crystal, system, theory, remark, result
gaseous Hf(OtBu)3⁻, "singlet, anion of: tris(tert-butoxo)hafnium", ωB97X-D3(BJ), -, Hf-O distance (center to ligand) 1.958 Å; O-Hf-O angle 120 degrees
gas-phase reaction Hf(CH3O)3Cp + HOSiH2OSiH2OH → Hf(OSiH2OSiH2OH)(CH3O)3 + CpH, second reactant: a molecular model of a pair of neighbouring silanols; surface modeled: silica, ωB97X-D3(BJ), "the new group bends back onto the metal, which a surface may not allow", Hf-O distance (new bond in the first product) 2.00 Å; Hf-O Mayer bond order (new bond in the first product) 0.86; Hirshfeld charge on the Hf in the first product 0.84 e
Hf(OH)2F-OHf(OH)3(aq), before any attack on the bond shown by the dash, B3LYP-D4/C-PCM, -, Hf-O distance (bond to the leaving group) 1.962 Å
TS3 for Hf–O bond cleavage in Hf(OH)3-OHf(OH)3 (HfO2 cluster model) by aqueous HF2⁻, "2 further explicit waters, etchant at 1 mol/L, a path on which the metal first binds the new group; at this point: Hf-F forms", B3LYP-D4/C-PCM, -, Hf-O distance (bond to the leaving group) 2.165 Å; magnitude of the imaginary frequency 91 cm-1; Hf-F distance (forming bond) 3.167 Å; angle between the forming bond and the bond to the leaving group 87 degrees
gaseous HfOI2⁺, "doublet, cation of: diiodooxohafnium", ωB97X-D3(BJ), -, Hf-O distance 1.710 Å; Hf-I distance (center to ligand) 2.719 Å; I-Hf-I angle 73 degrees; I-Hf-O angle 109 degrees
second transition state in the aqueous cleavage of the Hf-O bond of HfF3-OSi(OH)3 (a cluster model of a silicate of Hf) by F⁻, "3 further explicit waters, etchant at 1 mol/L, a path on which the metal first binds the new group; at this point: 2 H transfers", B3LYP-D4/C-PCM, -, Hf-O distance (bond to the leaving group) 2.224 Å; magnitude of the imaginary frequency 599 cm-1
the first intermediate in the aqueous cleavage of the Hf-O bond of Hf(OH)3-OHf(OH)3 (a cluster model of HfO2) by two HF, "3 further explicit waters, etchant at 1 mol/L, its parts already together, a path on which the metal first binds the new group; at this point: with the bond whole and a new group other than water on the metal", B3LYP-D4/C-PCM, -, Hf-O distance (bond to the leaving group) 2.201 Å; Hf-F distance (new bond) 2.025 Å; angle between the new bond and the bond to the leaving group 84 degrees
an intermediate of the gas-phase reaction Hf(CH3O)(MeCp)2(CH3) + cyclo[NHSiH2NHSiH2] → Hf(NHSiH2NHSiH2OCH3)(MeCp)2(CH3), "singlet, with both the old and the new bonds; second reactant: a molecular model of a silazane ring of two Si; surface modeled: silicon nitride", ωB97X-D3(BJ), -, Hf-O distance (bond that the reaction breaks) 2.37 Å; Hf-O Mayer bond order (bond that the reaction breaks) 0.28; Si-N distance (bond that the reaction breaks) 2.00 Å; Si-N Mayer bond order (bond that the reaction breaks) 0.63; Hf-N distance (bond that the reaction forms) 2.24 Å; Hf-N Mayer bond order (bond that the reaction forms) 0.60
the third intermediate in the aqueous cleavage of the Hf-O bond of Hf(OH)3-OAl(OH)2(H2O) (a cluster model of doped or mixed HfO2) by H2O2 (keeping its O-O bond), "3 further explicit waters, etchant at 1 mol/L, a path on which the metal first binds the new group; at this point: with the bond whole and a new group other than water on the metal", B3LYP-D4/C-PCM, -, Hf-O distance (bond to the leaving group) 2.217 Å
intermediate of the gas-phase reaction HfI4 + HOSiH2OSiH2OH → Hf(OSiH2OSiH2OH)I3 + HI, "singlet, whose only reacting bonds are the old Hf-I and the old H-O and the new Hf-O and the new H-O; path: proton relay through the neighboring OH; second reactant: a molecular model of a pair of neighbouring silanols; surface modeled: silica", ωB97X-D3(BJ), -, Hf-O distance (bond that the reaction forms) 1.92 Å; Hf-O Mayer bond order (bond that the reaction forms) 1.05; H-I distance (bond that the reaction forms) 2.15 Å; H-I Mayer bond order (bond that the reaction forms) 0.35; H-O distance (bond that the reaction forms) 1.02 Å; H-O Mayer bond order (bond that the reaction forms) 0.78
second intermediate in the aqueous cleavage of the Hf-O bond of Hf(OH)3-OZr(OH)3 (a cluster model of doped or mixed HfO2) by H3PO4, "3 further explicit waters, etchant at 1 mol/L, a path on which the metal first binds the new group; at this point: with the bond whole and a new group other than water on the metal", B3LYP-D4/C-PCM, -, Hf-O distance (bond to the leaving group) 2.194 Å
reactant complex of the gas-phase reaction Hf(CH3CH(CH3)O)4 + SiH3OH → Hf(CH3CH(CH3)O)3(OSiH3) + CH3CH(CH3)OH, "singlet; second reactant: a molecular model of a lone silanol, in its smallest model; surface modeled: silica", ωB97X-D3(BJ), -, Hf-O distance (bond that the reaction breaks) 2.10 Å; Hf-O Mayer bond order (bond that the reaction breaks) 0.54; H-O distance (bond that the reaction breaks) 0.96 Å; H-O Mayer bond order (bond that the reaction breaks) 0.93; Hf-O distance (bond that the reaction forms) 2.24 Å; Hf-O Mayer bond order (bond that the reaction forms) 0.36
second intermediate in the aqueous cleavage of the Hf-O bond of Hf(OH)3-OHf(OH)3 (a cluster model of HfO2) by F⁻, "1 further explicit water, etchant at 1 mol/L, a path on which the metal first binds the new group; at this point: with the bond whole and a new group other than water on the metal", B3LYP-D4/C-PCM, -, Hf-O distance (bond to the leaving group) 2.160 Å; Hf-F distance (new bond) 2.010 Å; angle between the new bond and the bond to the leaving group 178 degrees
the gas-phase reaction HfCpCl3 + HOSiH2OSiH2OH → Hf(OSiH2OSiH2OH)Cl3 + CpH, second reactant: a molecular model of a pair of neighbouring silanols; surface modeled: silica, ωB97X-D3(BJ), "the new group bends back onto the metal, which a surface may not allow", Hf-O distance (new bond in the first product) 1.93 Å; Hf-O Mayer bond order (new bond in the first product) 1.04; H-O distance (new bond in the first product) 0.97 Å; H-O Mayer bond order (new bond in the first product) 0.90; Hirshfeld charge on the Hf in the first product 0.69 e
gas-phase reaction Hf(CH3)2Cp2 + Si(OH)(OSiH3)3 → Hf(CH3)Cp2(OH) + Si(CH3)(OSiH3)3, second reactant: a molecular model of a lone silanol; surface modeled: silica, ωB97X-D3(BJ), -, Hf-O distance (new bond in the first product) 1.98 Å; Hf-O Mayer bond order (new bond in the first product) 1.15; Hirshfeld charge on the Hf in the first product 0.56 e; Si-C distance (new bond in the second product) 1.84 Å; Si-C Mayer bond order (new bond in the second product) 1.22; Hirshfeld charge on the Si at the reaction site in the second product 0.57 e
first intermediate in the aqueous cleavage of the Hf-O bond of HfF3-OSi(OH)3 (a cluster model of a silicate of Hf) by HF, "3 further explicit waters, etchant at 1 mol/L, a path on which the metal first binds the new group; at this point: with the bond whole and a new group other than water on the metal", B3LYP-D4/C-PCM, -, Hf-O distance (bond to the leaving group) 2.056 Å
gas-phase reaction Hf(CH3)2Cp2 + Si(OH)(NH2)3 → Hf(OSi(NH2)3)(CH3)2Cp + CpH, second reactant: a molecular model of a silanol on nitride; surface modeled: silicon nitride, ωB97X-D3(BJ), -, Hf-O distance (new bond in the first product) 1.95 Å; Hf-O Mayer bond order (new bond in the first product) 1.00; Hirshfeld charge on the Hf in the first product 0.68 e; H-C distance (new bond in the second product) 1.11 Å; H-C Mayer bond order (new bond in the second product) 0.92
second transition state in the aqueous cleavage of the Hf-O bond of Hf(OH)3-OHf(OH)3 (a cluster model of HfO2) by HO2⁻ (keeping its O-O bond), "3 further explicit waters, etchant at 1 mol/L, a path on which the metal first binds the new group; at this point: H transfer", B3LYP-D4/C-PCM, -, Hf-O distance (bond to the leaving group) 2.198 Å; magnitude of the imaginary frequency 365 cm-1
gas-phase reaction Hf(MeCp)2(CH3)2 + Si(OH)2(OSiH3)2 → Hf(OSi(OH)(OSiH3)2)(MeCp)(CH3)2 + MeCpH, second reactant: a molecular model of a geminal silanol; surface modeled: silica; MeCpH: 1-methylcyclopentadiene, ωB97X-D3(BJ), -, Hf-O distance (new bond in the first product) 1.96 Å; Hf-O Mayer bond order (new bond in the first product) 0.89; Hirshfeld charge on the Hf in the first product 0.69 e; H-C distance (new bond in the second product) 1.11 Å; H-C Mayer bond order (new bond in the second product) 0.92
gas-phase reaction HfCp2Cl2 + SiF(OH)(OSiH3)2 → Hf(OSiF(OSiH3)2)CpCl2 + CpH, second reactant: a molecular model of a silanol beside a fluoride; surface modeled: silica, ωB97X-D3(BJ), -, Hf-O distance (new bond in the first product) 1.95 Å; Hf-O Mayer bond order (new bond in the first product) 0.96; Hirshfeld charge on the Hf in the first product 0.64 e; H-C distance (new bond in the second product) 1.11 Å; H-C Mayer bond order (new bond in the second product) 0.92
gas-phase reaction HfCpCl3 + SiF(OH)(OSiH3)2 → Hf(OSiF(OSiH3)2)CpCl2 + HCl, second reactant: a molecular model of a silanol beside a fluoride; surface modeled: silica, ωB97X-D3(BJ), -, Hf-O distance (new bond in the first product) 1.95 Å; Hf-O Mayer bond order (new bond in the first product) 0.96; Hirshfeld charge on the Hf in the first product 0.64 e; H-Cl distance (new bond in the second product) 1.28 Å; H-Cl Mayer bond order (new bond in the second product) 0.99
the transition state in the aqueous cleavage of the Hf-O bond of Hf(OH)3-OSi(OH)3 (a cluster model of a silicate of Hf) by water, "3 further explicit waters, in pure water, hydrolysis; at this point: Hf-O breaks", B3LYP-D4/C-PCM, -, Hf-O distance (bond to the leaving group) 3.164 Å; magnitude of the imaginary frequency 65 cm-1
the gas-phase reaction Hf(N(CH3)2)3Cp + SiH3OH → Hf(N(CH3)2)2(OSiH3)Cp + HN(CH3)2, "second reactant: a molecular model of a lone silanol, in its smallest model; surface modeled: silica", ωB97X-D3(BJ), -, Hf-O distance (new bond in the first product) 1.99 Å; Hf-O Mayer bond order (new bond in the first product) 0.92; Hirshfeld charge on the Hf in the first product 0.66 e; H-N distance (new bond in the second product) 1.01 Å; H-N Mayer bond order (new bond in the second product) 0.98
third activated complex of the reaction in which H3PO4 splits the hafnium–oxygen bond of Hf(OH)2F-OHf(OH)3 (a cluster mimicking HfO2) in aqueous solution, "3 further explicit waters, etchant at 1 mol/L, a path on which the metal first binds the new group; at this point: Hf-O breaks", B3LYP-D4/C-PCM, -, Hf-O distance (bond to the leaving group) 3.110 Å; magnitude of the imaginary frequency 111 cm-1
gas-phase reaction HfCl4 + CH3OH → Hf(CH3O)Cl3 + HCl, -, ωB97X-D3(BJ), -, Hf-O distance (new bond in the first product) 1.87 Å; Hf-O Mayer bond order (new bond in the first product) 1.17; Hirshfeld charge on the Hf in the first product 0.71 e; H-Cl distance (new bond in the second product) 1.28 Å; H-Cl Mayer bond order (new bond in the second product) 0.99
gaseous Hf(O)H⁺, "triplet, rearranged, cation of: hydridooxohafnium", ωB97X-D3(BJ), -, Hf-O distance 1.831 Å; Hf-H distance 2.792 Å; H-Hf-O angle 0 degrees
first transition state in the aqueous cleavage of the Hf-O bond of Hf(OH)3-OTi(OH)3 (a cluster model of doped or mixed HfO2) by HF with H3O⁺, "3 further explicit waters, etchant at 1 mol/L, its parts already together, a path on which the metal first binds the new group; at this point: Hf-F forms", B3LYP-D4/C-PCM, -, Hf-O distance (bond to the leaving group) 2.025 Å; magnitude of the imaginary frequency 129 cm-1; Hf-F distance (forming bond) 2.912 Å; angle between the forming bond and the bond to the leaving group 143 degrees
gaseous Hf(OMe)2⁻, "doublet, anion of: dimethoxohafnium", ωB97X-D3(BJ), -, Hf-O distance (center to ligand) 1.980 Å; O-Hf-O angle 180 degrees
an intermediate of the gas-phase reaction Hf(CH3O)(MeCp)2(CH3) + Si(NH2)4 → Hf(MeCp)2(CH3)(NH2) + Si(NH2)3(OCH3), "singlet, with both the old and the new bonds; second reactant: a molecular model of an amino group; surface modeled: silicon nitride", ωB97X-D3(BJ), -, Hf-O distance (bond that the reaction breaks) 2.23 Å; Hf-O Mayer bond order (bond that the reaction breaks) 0.44; Si-N distance (bond that the reaction breaks) 1.83 Å; Si-N Mayer bond order (bond that the reaction breaks) 0.84; Hf-N distance (bond that the reaction forms) 2.29 Å; Hf-N Mayer bond order (bond that the reaction forms) 0.62
the second intermediate in the aqueous cleavage of the Hf-O bond of Hf(OH)3-OTi(OH)3 (a cluster model of doped or mixed HfO2) by HF2⁻, "3 further explicit waters, etchant at 1 mol/L, a path on which the metal first binds the new group; at this point: with the bond whole and a new group other than water on the metal", B3LYP-D4/C-PCM, -, Hf-O distance (bond to the leaving group) 2.084 Å
transition state of the gas-phase reaction Hf(CH3O)3Cp + Si(OH)2(OSiH3)2 → Hf(OSi(OH)(OSiH3)2)(CH3O)2Cp + CH3OH, singlet path; second reactant: a molecular model of a geminal silanol; surface modeled: silica, ωB97X-D3(BJ), -, Hf-O distance (breaking bond) 2.14 Å; Hf-O Mayer bond order (breaking bond) 0.64; H-O distance (breaking bond) 1.14 Å; H-O Mayer bond order (breaking bond) 0.51; Hf-O distance (forming bond) 2.24 Å; Hf-O Mayer bond order (forming bond) 0.49
third intermediate in the aqueous cleavage of the Hf-O bond of Hf(OH)3-OZr(OH)3 (a cluster model of doped or mixed HfO2) by H2O2 (keeping its O-O bond), "3 further explicit waters, etchant at 1 mol/L, a path on which the metal first binds the new group; at this point: with the bond whole and a new group other than water on the metal", B3LYP-D4/C-PCM, -, Hf-O distance (bond to the leaving group) 2.175 Å